{"formula": "a-Si3N4 slab terminated by NH2 (4.3 nm⁻²) and NH (4.3 nm⁻²)", "case": "reaction [C2H3O2]* + MoO2Br2 → Br* + [C2H3O2]MoO2Br at a full inhibitor layer of acetic acid (bound by AcOH + NH2* → C2H3O2* + NH3; 4.3 per nm²), less one molecule per cell,, 1.16 nm² surface unit cell", "xc": "r²SCAN+rVV10", "remark": "not checked against measurements; from a constrained structure, not a true saddle; its edge-sharing tetrahedra may be unusually reactive; one patch of a glass that a learned potential made; the slab has a lower form", "saddle-point energy relative to the isolated reactants [eV]": 0.80, "ETS − EIS, with the adsorbed state as initial state (IS) [eV]": 2.15}
{"formula": "dissociation of adsorbed SiN into adsorbed N and Si on Ru(10-15)", "xc": "RPBE//rev-vdW-DF2", "activation barrier relative to the adsorbed reactant [eV]": 0.76}
{"formula": "the gas-phase reaction AlCl2(NEtMe) → AlHCl2 + MeN=CHMe", "xc": "PBE0-D3(BJ)", "remark": "not checked against measurements; the saddle lies below the separated products", "enthalpy of activation at 298 K (one step) [kJ mol⁻¹]": 134.9, "activation entropy ΔS‡ at T = 298 K and p = 1 bar for a single step [J/(mol K)]": -11}
{"formula": "isolated neutral Ca–Ta atom pair", "case": "most stable electronic state found, plus sign indicates excess positive charge on the Ta side", "xc": "scalar-relativistic r²SCAN", "dipole moment at a separation of 0.7 Å [D]": -0.52, "dipole moment at a separation of 0.8 Å [D]": 0.51, "dipole moment at a separation of 0.9 Å [D]": -0.44, "dipole moment at a separation of 1 Å [D]": -0.19, "dipole moment at a separation of 1.1 Å [D]": 0.14, "dipole moment at a separation of 1.2 Å [D]": 0.05}
{"formula": "(NH2 + H)/Si(100)-(2×1) (one pair per dimer, all NH2 on one side of the row)", "case": "B atom (bonded to 3 Cl, and to N of the surface) of intact adsorbed BCl3, coverage 0.85 × 10¹⁴ cm⁻²", "xc": "PBEsol ΔSCF on r²SCAN+rVV10 geometries", "remark": "not checked against measurements", "boron 1s core-electron binding energy shift (ΔCEBE) from B bonded to 3 Cl in gaseous BCl3 [eV]": -3.08}
{"formula": "gas-phase dissociative ionization e⁻ + AgCl(PMe3) → Ag(PMe3)⁺ + Cl + 2 e⁻", "xc": "B2GP-PLYP-D3(BJ)//ωB97X-D3(BJ)", "remark": "not checked against measurements", "thermochemical threshold Eth(0 K) [eV]": 9.63}
{"formula": "Sn-doped rutile TiO2 (1 Sn replacing Ti in 8 formula units)", "case": "0% biaxially strained (110) layer, C2/m symmetry, axes in the ideal rutile setting, a ≤ b", "xc": "PBEsol on r²SCAN+rVV10 geometries", "remark": "this method missed its lab check", "electronic dielectric constant along a": 6.80, "relative permittivity at optical frequencies for E ∥ b": 6.80, "optical permittivity ε∞ along c": 8.07}
{"formula": "an isolated pair of neutral F and Tc atoms", "case": "lowest electronic state found, relative to the separate atoms", "xc": "scalar-relativistic MP2", "remark": "not checked against measurements", "interaction energy at a separation of 1.3 Å [eV]": 6.841, "interaction energy at a separation of 1.4 Å [eV]": 2.107, "interaction energy at a separation of 1.5 Å [eV]": -1.018}
{"formula": "HfNCl(ads) on HfN(100) with Hf/N termination", "xc": "rev-vdW-DF2", "remark": "this method missed its lab check", "ΔEf [Hf(s), HCl(g), NH3(g), H2(g) reference] [eV]": -2.45}
{"formula": "amorphous In-Zn oxide (In:Zn = 2:1)", "case": "O atom (bonded to 2 In and 2 Zn; 3.74 Å from the defect) at an O vacancy holding one H (charge +1; as H on metal; the missing O was bonded to 3 In and 1 Zn; nearest metals Zn at 2.2 Å, In at 2.2 Å, In at 2.3 Å, In at 2.3 Å and Zn at 3.4 Å)", "xc": "r2SCAN", "remark": "not checked against measurements; a learned potential made the glass; without the cell's charged background, about 0.2 eV higher per unit of positive charge; with the core hole its sign may differ", "ΔEB(O 1s, initial state) with respect to the pristine-film O average [eV]": 0.03, "O 1s binding energy shift in the initial-state approximation, relative to the same atom without the defect [eV]": 0.08}
{"formula": "HfSiO4 in non-crystalline form", "case": "one H2 molecule, most favorable site in one cell, center to nearest glass atom 2.73 Å before insertion, shortest contact after insertion 2.54 Å for H–O", "xc": "rev-vdW-DF2 on r²SCAN+rVV10 geometries", "remark": "not checked against measurements; a learned potential made the glass", "incorporation energy relative to the isolated gas species (negative if bound) [eV]": -0.19}
{"formula": "scandium substituted on the hafnium site at the 180° domain wall on (100) in ferroelectric Pca2_1 HfO2", "case": "with the tetragonal pattern reversed and the polar layers in register, charge -1, defect at (0, 0, 0) of the non-polar parent's cell, one defect per 51 Å² of wall, wall moving with oxygen crossing the cation plane", "xc": "r²SCAN+rVV10", "remark": "not checked against measurements", "domain-wall propagation barrier in the absence of the defect, at equal wall area [eV]": 0.097}
{"formula": "a free-standing (011) film of 5 cation layers cut from non-polar orthorhombic (Pbcn) HfO2", "case": "indexed on a 4.9 × 5.7 × 5.2 Å cell, bare", "xc": "LDA on r²SCAN+rVV10 geometries", "remark": "not checked against measurements; it may have no barrier to the lower form; only metastable", "γ_surf (mean of both faces) [J m-2]": 2.0, "E_rel (reference: bulk monoclinic P21/c) [meV per cation]": 1124.8, "magnitude of the vacuum potential step across the slab [eV]": 0.01}
{"formula": "a-InGaZnO4 model prepared by cooling at 270 K/ps", "case": "Zn atom (bonded to 5 O at 2.00 to 2.43 Å), pristine, quenched model 6", "xc": "LAK on r²SCAN geometries", "remark": "such values missed their lab check; a learned potential made the glass", "C_Q(⁶⁷Zn) [MHz]": 22.0}
{"formula": "monoclinic ZrO2", "case": "Ge_i migration, path: the lowest for long-range travel within one plane, charge +4", "xc": "HSE06", "remark": "a rival form or path lies close; not checked against measurements", "pressure derivative of the migration barrier, dE_m/dP [Å^3]": -0.4, "rate of change of the diffusion barrier with equibiaxial tensile strain in the (001) plane [meV/%]": -96, "change in migration barrier per unit tensile strain, uniaxial stress along [100] [meV/%]": 99}
{"formula": "the gas-phase dissociation Si(O)MeCl → Si(O)Me + Cl", "xc": "PBE0-D3(BJ)//ωB97X-D3(BJ)", "remark": "not checked against measurements", "energy required to break the bond at T = 0 K [eV]": 4.51}
{"formula": "gas-phase ion-pair formation e⁻ + P(vinyl) → P⁻ + C2H3⁺ + e⁻", "xc": "CCSD(T)//ωB97X-D3(BJ)", "remark": "not checked against measurements", "thermochemical threshold Eth(0 K) [eV]": 11.48}
{"formula": "MgCl2(10-14)", "case": "reaction Mg(CH3CN)2* + 2 Cl* → Mg vacancy + MgCl2(CH3CN)2(g) at a top Mg atom (originally bonded to 5 Cl), 1.56 nm² cell", "xc": "RPBE//r²SCAN+rVV10", "remark": "not checked against measurements; a state may be metastable", "desorption energy of the etching product [eV]": 0.89}
{"formula": "single Ti atom on S-deficient freestanding monolayer 1T-PtS2, with a closest pair of S atoms removed from the top and bottom surfaces", "xc": "RPBE on r²SCAN+rVV10 geometries", "remark": "not checked against measurements; may not be converged; the empty opening is metastable; a trap on the path costs more to leave", "through-sheet diffusion barrier from where the atom lands [eV]": 0.26}
{"formula": "amorphous 2:3:1 indium-gallium-zinc oxide", "case": "random atom, defectless", "xc": "r²SCAN ΔSCF", "remark": "not checked against measurements; a learned potential made the glass", "highest of 4 site-resolved indium 3d binding-energy shifts, with the indium mean in the defect-free film taken as zero [eV]": 0.14, "In 3d XPS BE shift variability between sites (1 SD, n = 4) [eV]": 0.36, "O 1s BE shift vs. the defect-free film's O mean (average of 16 sites) [eV]": 0.05, "lowest of 16 site-resolved oxygen 1s binding-energy shifts, with the oxygen mean in the defect-free film taken as zero [eV]": -0.72, "highest of 16 site-resolved oxygen 1s binding-energy shifts, with the oxygen mean in the defect-free film taken as zero [eV]": 0.65, "O 1s XPS BE shift variability between sites (1 SD, n = 16) [eV]": 0.41}
{"formula": "regular Si-Si bond with added NH near the interface of nitrided SiO2 on Si(001)", "case": "located in Si, interface 1 at a distance of 1.2 Å", "xc": "HSE06", "remark": "one site in one model; a lower structure may be missing; not checked against measurements", "E_bind (>0 = bound) relative to free NH•, charge 0 before and after [eV]": 4.93, "binding energy (positive if bound) relative to a free NH radical (Fermi level at the VBM of Si) [eV]": 4.93, "binding energy (positive if bound) relative to a free NH radical (Fermi level at mid-gap of Si) [eV]": 4.93, "binding energy (positive if bound) relative to a free NH radical (Fermi level at the CBM of Si) [eV]": 4.93}
{"formula": "H-terminated Ge(001)-(2×1)", "case": "reaction Ge2H6(g) + H* → GeH3* + GeH4(g) (exchange with a surface group; the molecule's Ge atom gives one of its own H atoms to the leaving group, and takes the surface's) at a surface Ge atom, surface cell area 2.56 nm²", "xc": "HSE06-D3(BJ)//r²SCAN+rVV10", "remark": "not checked against measurements", "surface reaction barrier from the adsorbed reactant, E_act [eV]": 1.70, "energy of the transition state above the separated reactants [eV]": 1.13, "backward barrier from the adsorbed products [eV]": 1.85, "effective energy barrier including the desorption step (largest climb from any state to any later state) [eV]": 1.70}
{"formula": "an isolated pair of neutral He and V atoms", "case": "lowest electronic state found, positive if the V end is positive", "xc": "scalar-relativistic r²SCAN", "dipole moment at a separation of 0.05 Å [D]": 0.60, "dipole moment at a separation of 0.07 Å [D]": 0.79, "dipole moment at a separation of 0.1 Å [D]": 0.87, "dipole moment at a separation of 0.125 Å [D]": 0.82, "dipole moment at a separation of 0.15 Å [D]": 0.77, "dipole moment at a separation of 0.2 Å [D]": 0.71}
{"formula": "superlattice of alternating (111) layers of perovskite SrTiO3 and CaTiO3", "case": "layer thicknesses of 1 and 3 cation planes, stress-free P21 structure", "xc": "HSE06 on r²SCAN+rVV10 geometries", "remark": "not checked against measurements", "calculated VBM–CBM gap [eV]": 3.9}
{"formula": "Al0.75Sc0.25N (wurtzite), B content 8.33% of cation sites", "case": "film orientation (0001), +1% biaxial strain, Al32Sc12B4N48 simulation cell, one quasi-random structure", "xc": "LDA", "remark": "the same calculation in r2SCAN+rVV10 missed its lab check", "electronic dielectric constant in the basal plane": 5.31, "ε∞ (E ∥ c)": 5.54}
{"formula": "hydroxylated rutile SnO2(110) with 4.7 terminal OH and 4.7 μ-OH per nm²", "case": "reaction O-H* + GaEt3 → O-GaEt2* + C2H6 (first ligand exchange), surface cell area 1.29 nm²", "xc": "RPBE//r²SCAN+rVV10", "remark": "not checked against measurements; other bonds change too; sensitive to the slab's thickness", "ΔE_rxn from the separated reactants to the separated products [eV]": -1.11, "reaction energy from separated reactants to adsorbed products, before desorption [eV]": -0.97, "E_des of the gaseous product [eV]": -0.15}
{"formula": "bimolecular gas-phase exchange Rh(CH2CHCH2)3 + Si2H6 → RhH(CH2CHCH2)2 + CH2CHCH2SiH2SiH3", "xc": "transition-state theory with Eckart tunneling on PBE0-D3(BJ)//ωB97X-D3(BJ)", "remark": "not checked against measurements; part of the path wasn't followed, so the barrier may be higher", "log10(k∞/cm³ molecule⁻¹ s⁻¹) at 100 °C": -27.8, "log10(k∞/cm³ molecule⁻¹ s⁻¹) at 200 °C": -25.0, "log10(k∞/cm³ molecule⁻¹ s⁻¹) at 300 °C": -23.2, "log10(k∞/cm³ molecule⁻¹ s⁻¹) at 400 °C": -21.9}
{"formula": "F-terminated amorphous SiO2 (4.1 F nm⁻²)", "case": "C atom (in C3H6O; bonded to 3 H and C; C-C 1.52 Å) of reacted acetone (inserted into a surface Si-O bond), coverage 0.69 × 10¹⁴ cm⁻²", "xc": "r²SCAN ΔSCF on r²SCAN+rVV10 geometries", "remark": "its lab check passed, but had no case like this; one small patch, and a learned potential made the glass; the surface is metastable, as it has a lower form; other products may be lower", "C 1s XPS binding energy referred to the vacuum level of the surface before adsorption and calibrated to a single measured peak [eV]": 290.86}
{"formula": "hexagonal VSi2", "sg": "P6222", "case": "Pt atom occupying a Si lattice site", "xc": "LAK + defect scattering theory", "remark": "not checked against measurements; only the initial slope, as a whole at.% may add far less", "direction-averaged residual resistivity per atomic percent in the dilute limit [μΩ cm per at.%]": 76.5}
{"formula": "Si36F8O68 model of FSG (SiOF) containing 7 atom % F", "case": "one Kr atom, diffusion bottleneck in one simulation cell, ring of 11 Si + 11 O, center 1.65 Å from the nearest unperturbed host atom, closest contact d(Kr–F) = 2.71 Å", "xc": "r²SCAN+rVV10", "remark": "the glass is a bond-switching model", "hop length [angstrom]": 2.8, "maximum host-atom displacement between the endpoints of the migration step [angstrom]": 1.5, "single-hop migration barrier from the shallower site (coarser settings) [eV]": 0.15, "single-hop migration barrier from the deeper site (coarser settings) [eV]": 0.38}
{"formula": "gas-phase dissociation ScCp2 → ScCp + Cp", "xc": "B2GP-PLYP-D3(BJ)//ωB97X-D3(BJ)", "remark": "not checked against measurements", "energy required to break the bond at T = 0 K [eV]": 4.65}
{"formula": "clean (110)-oriented RuAl surface", "case": "surface Al atom (bonded to 6 Ru and 3 Al, and to 2 C and Cr of the adsorbate; 0.1 Å below the adsorbate-free surface's top heavy atom) beside reacted Cr(CO)6 (split into C5CrO5 (on Al and Ru) and CO (on Al and Ru)), coverage 1.00 × 10¹⁴ cm⁻²", "xc": "r²SCAN on r²SCAN+rVV10 geometries", "remark": "other products may be lower", "ground-state q_Bader(Al) [e]": 2.04, "net Bader charge of the core-ionized aluminum atom, core-hole charge included [e]": 0.73}